First-principles data

Mo [Im-3m], randomly distributed W_Mo substitutional defects, c = 6.0/100 per lattice site / r2SCAN on PBEsol geometries / rough share of the projected density of states at the Fermi level (on Mo) 95 % / rough share of the projected density of states at the Fermi level (on W) 5 %